## gas-phase dissociation Mo(OEt) → Mo + OEt
PBE0-D3(BJ)//ωB97X-D3(BJ) results
remark: not checked against measurements; a structure keeps a stray imaginary mode
bond dissociation energy at 0 K: 2.86 eV

## the gas-phase dissociation SiF(NH2)2 → Si(NH2)2 + F
CCSD(T)//ωB97X-D3(BJ) results
remark: not checked against measurements
bond dissociation energy at 0 K: 4.54 eV

## the gas-phase dissociation GaCl(NEtMe) → GaCl + NEtMe
B2GP-PLYP-D3(BJ)//ωB97X-D3(BJ) results
remark: not checked against measurements
bond dissociation energy at 0 K: 0.91 eV

## dissociation of gaseous MoCl(CO)5 into MoCl(CO)4 and CO
ωB97M-V//ωB97X-D3(BJ) results
remark: not checked against measurements
bond dissociation energy at 0 K: 1.06 eV

## gas-phase dissociation Mo(NCMe)2 → Mo(NCMe) + MeCN, NCMe: acetonitrile
r²SCAN-D4//ωB97X-D3(BJ) results
remark: not checked against measurements; an electronic state is unsure
bond dissociation energy at 0 K: 0.39 eV

## removal of one fluorine atom from an isolated GeHF2 molecule to leave GeHF
CCSD(T)//ωB97X-D3(BJ) results
remark: not checked against measurements
bond dissociation energy at 0 K: 3.83 eV

## dissociation of gaseous MnCl(CO) into MnCl and CO
r²SCAN-D4//ωB97X-D3(BJ) results
remark: not checked against measurements
bond dissociation energy at 0 K: 0.96 eV

## dissociation of gaseous Ni(CO)(PH3) into Ni(PH3) and CO
r²SCAN-D4//ωB97X-D3(BJ) results
remark: not checked against measurements
bond dissociation energy at 0 K: 2.55 eV

## gas-phase dissociation GaMe(NH2)2 → Ga(NH2)2 + CH3
B2GP-PLYP-D3(BJ)//ωB97X-D3(BJ) results
remark: not checked against measurements
bond dissociation energy at 0 K: 3.32 eV

## gas-phase dissociation Ir(allyl)(CO)2 → Ir(CO)2 + allyl
PBE0-D3(BJ)//ωB97X-D3(BJ) results
remark: not checked against measurements
bond dissociation energy at 0 K: 3.46 eV

## the gas-phase dissociation nOctSH → CH3CH2CH2CH2CH2CH2CH2CHSH + H, parent molecule: 1-octanethiol
PBE0-D3(BJ)//ωB97X-D3(BJ) results
remark: not checked against measurements
bond dissociation energy at 0 K: 3.79 eV

## the gas-phase dissociation TeH(SH) → TeH + SH
ωB97M-V//ωB97X-D3(BJ) results
remark: not checked against measurements
bond dissociation energy at 0 K: 2.08 eV